Q: What does r2SCAN+U+rVV10 give for CoWO3(SeO4) in P-1?
A: The formation enthalpy is -1.37 eV per atom.

Q: What does r²SCAN give for tellurium trioxide in Im-3?
A: The formation enthalpy is -0.89 eV per atom.
In experiments on TeO3 (R-3c), the formation enthalpy is -348 kJ/mol, or -0.902 eV/atom (298 K).